formula & symmetry & functional & result \\
\hline
Sc2Ag3Sn3 & Pmmm, No. 47 & r²SCAN & imaginary part of the interband dielectric function at 3 eV 12; imaginary part of the interband dielectric function at 5 eV 7.8 \\
NiPt12Ga3 & P4/mmm, No. 123 & r²SCAN & formation energy -0.3 eV per atom \\
Ba3Ag3In8 & Immm, No. 71 & r²SCAN & avg. Bader vol. (Ba) 28.1 Å³; avg. Bader vol. (Ag) 25.3 Å³; avg. Bader vol. (In) 28.8 Å³ \\
AcIn(PO4)2 & P-3 & r²SCAN & shortest P–O distance 1.54 angstrom; shortest In–O distance 2.13 angstrom; shortest Ac–O distance 2.76 angstrom \\
AuTiF6 & C2/m, No. 12 & HSE & computed bandgap energy 3.1 eV \\
YMg5Au2 & Immm, No. 71 & r²SCAN & imaginary part of the interband dielectric function at 3 eV 6.9; imaginary part of the interband dielectric function at 5 eV 2.6 \\
Rb3CdFe2F9 & C2 & HSE & largest sphere-integrated Fe moment magnitude 3.45 μ_B \\
La2AcO4Br & P4/mmm, No. 123 & HSE & computed direct band gap 4.07 eV; computed band gap with SOC 3.71 eV; computed SOC-corrected minimum direct gap 3.93 eV \\
Ca2Ag4Zn3Al & P-4m2 & r²SCAN & formation energy -0.2 eV per atom \\
CsCN5 & P21/c & r2SCAN shifted to the HSE06 gap & threshold energy for direct absorption of 1 per micrometer 3.61 eV; computed absorption onset relative to the band gap 0.05 eV; threshold energy for direct absorption of 10 per micrometer 3.90 eV; α_direct at λ = 589 nm 0.00 per μm; ideal solar conversion efficiency of a 0.5 micron thick PV cell without phonon-assisted absorption 0.5 % \\
C10H18O3 & P-1 & r2SCAN+rVV10 & volume 8 Å3/atom \\
YMgIn2 & P4/mmm & r²SCAN & ρλ figure of merit along the worst transport axis 18.2 ×10⁻¹⁶ Ω m² \\
KCuMnS2 & Cmme & r²SCAN & electron density-of-states effective mass 1.9 m₀; electron effective density of states (Nc) at 300 K 6.4e+19 cm⁻³; energy of the next same-spin conduction band above the lowest conduction band 0.00 eV; hole effective mass 1.7 m₀; m_h* (DOS) 1.5 m₀; effective density of states in the valence band at 300 K 4.8e+19 cm⁻³ \\
C10H10Cl4MnN2 & C2/c, No. 15 & r2SCAN+rVV10 & elastic constant C46 -1.3 GPa \\
Ta2Ru5Rh & Pbam, No. 55 & r²SCAN & mean Bader charge on tantalum atoms 1.46 e; mean Bader charge on ruthenium atoms -0.45 e; mean Bader charge on rhodium atoms -0.65 e \\
SrYPt2Ga2 & P-3m1, No. 164 & r²SCAN & shortest Pt–Ga distance 2.55 angstrom; shortest Y–Pt distance 3.02 angstrom; shortest Sr–Ga distance 3.37 angstrom \\